Computed values

When an O atom (bonded to 2 Ga and 1 Zn; 3.57 Å from the defect) at interstitial H (charge +1; as a hydroxyl; nearest metals Zn at 2.4 Å, Zn at 2.5 Å, In at 2.6 Å, Ga at 2.9 Å and In at 3.0 Å) in a-InGaZnO4 cooled at a rate of 3 × 10¹² K/s is calculated with r2SCAN meta-GGA (remark: such values missed their lab check; a learned potential made the glass; includes a lasting rearrangement of the glass), the ¹⁷O QCC (C_Q) is 4.21 MHz and the EFG asymmetry parameter η is 0.42.